{"formula": "clean monoclinic ZrO2(-111) slab", "case": "reacted SiH3Cl (split into SiH3 (on O) and Cl (on Zr)), coverage 0.75 per nm²", "xc": "r2SCAN on r2SCAN+rVV10 geometries", "remark": "other products may be lower", "E_vac(with adsorbate) − E_vac(without adsorbate) [eV]": 0.16}
{"formula": "clean anatase-TiO2(101) slab", "case": "intact adsorbed pyridine, coverage 0.86 per nm²", "xc": "r2SCAN on r2SCAN+rVV10 geometries", "E_vac(with adsorbate) − E_vac(without adsorbate) [eV]": -1.20}
{"formula": "bare hexagonal La2O3(0001)", "case": "reacted SF6 (split into F4S (on La) and 2 × F (on La)), coverage 0.83 per nm²", "xc": "r2SCAN on r2SCAN+rVV10 geometries", "remark": "other products may be lower", "E_vac(with adsorbate) − E_vac(without adsorbate) [eV]": 0.35}
{"formula": "amorphous Al2O3 bearing 7.2 OH groups per square nanometer", "case": "intact adsorbed Mo(C6H6)2, coverage 0.90 per nm²", "xc": "r2SCAN on r2SCAN+rVV10 geometries", "remark": "one small patch, and a learned potential made the glass; the surface is metastable, as it has a lower form", "E_vac(with adsorbate) − E_vac(without adsorbate) [eV]": -0.18}
{"formula": "unpassivated germanium (100) in the p(2×2) tilted-dimer structure", "case": "adsorbed product of the step ZnEt* → Zn* + Et* (earlier: ZnEt2 dissociates at its bond to Et), coverage 0.78 per nm²", "xc": "r2SCAN on r2SCAN+rVV10 geometries", "remark": "the product may have lower forms", "E_vac(with adsorbate) − E_vac(without adsorbate) [eV]": -0.52}
{"formula": "Cl-terminated Si(100)-(2×1) (one Cl per dimer atom)", "case": "reacted SF4 (split into F2S (with no bond to the surface) and 2 × F (on Si)), coverage 0.85 per nm²", "xc": "r2SCAN on r2SCAN+rVV10 geometries", "remark": "other products may be lower", "E_vac(with adsorbate) − E_vac(without adsorbate) [eV]": 0.18}
{"formula": "GaN(10-10), with one NH2 on each top Ga and one H on each top N", "case": "reacted CO (turned into CH2NO (with NH2 from the slab, on Ga)), coverage 1.01 per nm²", "xc": "r2SCAN on r2SCAN+rVV10 geometries", "remark": "other products may be lower", "E_vac(with adsorbate) − E_vac(without adsorbate) [eV]": 0.21}
{"formula": "aminated monoclinic HfO2(001), with 3.8 bridging NH2 and 3.8 bridging OH per nm²", "case": "reacted W(CO)6 (turned into C6H2NO6W (with NH2 from the slab, on Hf)), coverage 0.95 per nm²", "xc": "r2SCAN on r2SCAN+rVV10 geometries", "remark": "the surface is metastable, as it has a lower form; other products may be lower", "E_vac(with adsorbate) − E_vac(without adsorbate) [eV]": 0.82}
{"formula": "OH-terminated α-cristobalite SiO2(101) bearing 4.9 single Si–OH groups per square nanometer", "case": "adsorbed product of the step O-SiH(NMe2)2* + O3 → O-Si(NMe2)2(OOOH)* (earlier: SiH(NMe2)3 binds at O-H and loses NMe2 as HNMe2), coverage 0.61 per nm²", "xc": "r2SCAN on r2SCAN+rVV10 geometries", "remark": "the product may have lower forms", "E_vac(with adsorbate) − E_vac(without adsorbate) [eV]": -0.39}
{"formula": "hydroxylated bixbyite In2O3(111), with 3.4 bridging OH per nm²", "case": "reacted HBr (split into Br (on In) and H (on O)), coverage 0.56 per nm²", "xc": "r2SCAN on r2SCAN+rVV10 geometries", "remark": "other products may be lower", "E_vac(with adsorbate) − E_vac(without adsorbate) [eV]": 0.37}
{"formula": "clean β-Si3N4(0001) surface", "case": "reacted dicobalt hexacarbonyl tert-butylacetylene (split into C12H9Co2O6 (on N and Si) and H (on N)), coverage 0.67 per nm²", "xc": "r2SCAN on r2SCAN+rVV10 geometries", "remark": "the surface is metastable, as it has a lower form; other products may be lower", "E_vac(with adsorbate) − E_vac(without adsorbate) [eV]": -0.07}
{"formula": "bare AlN(10-10)", "case": "intact adsorbed Hf(NEtMe)4, coverage 0.59 per nm²", "xc": "r2SCAN on r2SCAN+rVV10 geometries", "remark": "partly dissociated, with a bond stretched by over 18%; at best metastable, as a reacted form is lower", "E_vac(with adsorbate) − E_vac(without adsorbate) [eV]": -0.93}
{"formula": "amorphous Ta2O5 bearing 4.7 OH groups per square nanometer", "case": "adsorbed product of the step O-H* + Zr(NMe2)4 → O-Zr(NMe2)3* + HNMe2, coverage 0.79 per nm²", "xc": "r2SCAN on r2SCAN+rVV10 geometries", "remark": "one small patch, and a learned potential made the glass; the surface is metastable, as it has a lower form; the product may have lower forms", "E_vac(with adsorbate) − E_vac(without adsorbate) [eV]": -0.41}
{"formula": "Si0.5Ge0.5(100) surface with OH bound to the Si atom and H to the Ge atom of each dimer, on alternating sides of the row", "case": "reacted AlMe2(OiPr) (turned into C5H14AlO2 (with OH from the slab, on Si)), coverage 0.82 per nm²", "xc": "r2SCAN on r2SCAN+rVV10 geometries", "remark": "one random arrangement of the alloy; other products may be lower", "E_vac(with adsorbate) − E_vac(without adsorbate) [eV]": 0.35}